Computed values

When O3-NaRhO2 [No. 166] is calculated with DFT (PBE) (remark: doubtful), the hole mass (harmonic mean over directions) is 6.153 m_e.